At the HSE06-D3(BJ)//r²SCAN+rVV10 level, the etch step Cl2(g) → Cl (on a further Si) + Cl (on a further Si), with the surface's Si-Si and Si-Si parted, and Si-H formed (the first reaction of Cl2 near the Si-Si back bond of (*Si)2SiCl2; once the site has reacted with 1 HCl) on Si(111) with one H on each top Si atom (A = 1.15 nm² per surface cell) (remark: r2SCAN+rVV10 missed its lab check on barriers; another bond may react more easily; its electronic state is in doubt) shows an activation barrier relative to the adsorbed state of 0.93 eV, a transition state energy with respect to the separated reactants of 0.66 eV, an energy barrier for the back reaction of 1.63 eV and a largest cumulative energy rise between any state and a later one on the reaction pathway of 0.93 eV. According to rev-vdW-DF2//r²SCAN+rVV10, the reaction O-H* + O-Ge(OH)3* → (O)2Ge(OH)2* + H2O (condensation; following O-H* + GeCl4 → O-GeCl3* + HCl and then O-GeCl3* + H2O → O-GeCl2(OH)* + HCl and then O-GeCl2(OH)* + H2O → O-GeCl(OH)2* + HCl and then O-GeCl(OH)2* + H2O → O-Ge(OH)3* + HCl; the grafted Ge is bonded to one O of the surface) on OH-covered a-SiO2 with 4.1 OH sites per nm² (lateral cell size 1.45 nm²) (remark: not checked against measurements; one patch of a glass that a learned potential made) has an energy barrier of 0.60 eV.